- rhombohedral Ta$_6$V$_7$ (space group R$\bar{3}$m): DFT (r2SCAN) plasma energy ħω_p 2.62 eV, rms electron group velocity at E$_F$ 1.91 ×10⁵ m/s, electrical resistivity times electron MFP 15.6 ×10⁻¹⁶ Ω m², ħω_p,min 2.09 eV, maximum Drude plasma frequency 2.85 eV, best-axis ρλ 13.8 ×10⁻¹⁶ Ω m²
- trigonal KFeMo$_2$O$_8$ (space group P$\bar{3}$m1): r2SCAN+U shifted to the HSE06 gap optical absorption edge at 1 μm⁻¹ (direct transitions only) 4.03 eV, theoretical absorption edge offset above E$_g$ 0.15 eV, optical absorption edge at 10 μm⁻¹ (direct transitions only) 4.28 eV, direct-transition absorption coefficient α(589 nm) 0.00 per μm, ideal solar conversion efficiency of a 0.5 micron thick PV cell without phonon-assisted absorption 0.0 %
- Ba2BiO4 (space group I4/mmm): DFT (r2SCAN) density of electronic states at ε$_F$ 0.11 per eV per atom
- monoclinic Ca$_2$Zn$_2$P$_3$ (space group C2/m): GW (G0W0@r2SCAN) theoretical band gap 1.20 eV
- cubic Ca$_3$AgO (space group Pm$\bar{3}$m): DFT (r2SCAN) bulk modulus K 53 GPa
- tetragonal Cs$_3$IrF$_7$ (space group P4/mbm): DFT (r2SCAN) per-atom electron population of the occupied Cs(5p) states 5.9, normalized first moment of the occupied Cs 5p projected density of states about the VBM -6.74 eV, per-atom electron population of the occupied Ir(5d) states 6.4, normalized first moment of the occupied Ir 5d projected density of states about the VBM -3.28 eV, per-atom electron population of the occupied F(2p) states 5.6, normalized first moment of the occupied F 2p projected density of states about the VBM -4.01 eV
- monoclinic Mg$_2$CuGe$_2$ (space group C2/m): DFT (r2SCAN) average atomic basin volume of magnesium from Bader analysis 6.6 Å³, average atomic basin volume of copper from Bader analysis 17.8 Å³, average atomic basin volume of germanium from Bader analysis 28.4 Å³
- tetragonal Sr$_2$Au$_3$ZnAl$_4$ (space group P$\bar{4}$m2): DFT (r2SCAN) interband part of Im ε(ω) at a photon energy of 0.5 eV 63, interband part of Im ε(ω) at a photon energy of 0.75 eV 44, interband part of Im ε(ω) at a photon energy of 1 eV 26, interband part of Im ε(ω) at a photon energy of 1.25 eV 20, interband part of Im ε(ω) at a photon energy of 1.5 eV 20, interband part of Im ε(ω) at a photon energy of 2 eV 15